DFT results

fergusonite NbHoO4, (110) surface plane, terminated by HoO over O by r2SCAN (remark: 4f levels left out) → theoretical forbidden gap width at the crystal surface 4.14 eV
Ga2TeSe2 (space group I41md), Ga vacancy by r²SCAN+rVV10 with HSE06 band edges → (2−/3−) charge transition level above the VBM 1.95 eV, (2−/3−) charge transition level below the CBM 0.58 eV
monoclinic ZrO2 (space group P21/c), platinum substitutional on zirconium (Pt_Zr), in the growth that favours it most by r²SCAN with HSE06 band edges → ΔH_f (E_F = E_VBM + E_g/2) 1.59 eV
monoclinic AuAgP3 (space group C2/m), (010) surface plane, terminated by a half layer of Ag over 2 P by r2SCAN → outward shift δz of outer Ag atoms with respect to mid-slab -0.61 angstrom
tetragonal ZnSrBa (space group I4mm), (101) surface plane, terminated by a half layer of Sr over Zn and, on the other side, terminated by a half layer of Sr over Ba by r2SCAN → mean surface energy γ 0.57 J/m², average isotropic surface stress (positive = tensile) 0.1 N/m
rhombohedral HfBa4O6 (space group R-3c), (01-12) surface plane, terminated by O over Ba and HfO, from the bulk band edges by HSE06 → ionization energy 5.20 eV
Ti5Al2C3 (space group R-3m), dilute O solute on C's site by r2SCAN → solution energy at the solubility limit -0.28 eV, solute-induced volume change -3.1 Å³ per solute atom
A-site-ordered perovskite Sn4Cu3SrO12, (110) surface plane, terminated by 2 O over O, from the bulk band edges by r2SCAN → conduction band minimum below the vacuum level 4.50 eV